Simulation summary

At the r2SCAN+rVV10 level, the (112) facet of HgScInSnS6 in I41md shows a surface energy γ of 0.47 J m-2.